Simulation summary

Compound	Space group	System	Functional	d<sub>min</sub>(Ta–Ta) [Å]	Shortest Ta–Si distance [Å]	d<sub>min</sub>(Si–Si) [Å]
TaSi<sub>2</sub>	P6<sub>2</sub>22	random distribution of silicon vacancies, 12.2 defects per 100 lattice sites, i.e. 18% of the Si sublattice	GGA-PBEsol	2.90	2.50	2.37